According to DFT-r2SCAN, Mn2Au8In [C2/m, monoclinic] has a maximum spin moment within an atomic sphere of 4.27 μ_B.
According to DFT-r2SCAN, Zn6InGa12 [R-3m] has a L* (CIELAB colour) of 95, a redness (a*) of 0.00, a color parameter b* of 0.00 and a CIELAB chroma C* of 1.
At the DFT-r2SCAN level, Mn3Pd12As [P4/mmm, tetragonal] shows a saturation magnetic polarisation Js of 0.73 T and a spin polarization of the density of states at the Fermi level of -41 %.
According to DFT-r2SCAN, TiV4Al [Cmmm, orthorhombic] has an average net Bader charge per Ti atom of 0.92 e, an average net Bader charge per V atom of -0.10 e and an average net Bader charge per Al atom of -0.51 e.